Simulation summary

According to LDA, InAuSn in No. 139 has an electronic DOS in a window of about ±0.2 eV centered on the Fermi energy of 0.420 states/eV per atom.
According to PBEsol, SrIrCuZn in No. 160 (-1.5% uniaxial strain along [1-100]) has a min. optical phonon freq. at Γ (imag. as negative) of 64.15 cm^-1.
At the BEEF-vdW level, Ga3BP4 in No. 160 shows a formation energy per atom of -0.2 eV per atom.
According to PBEsol, B5N3PAs in No. 44 (+1.5% biaxial strain in the (100) plane) has a V/N of 8 A^3/atom.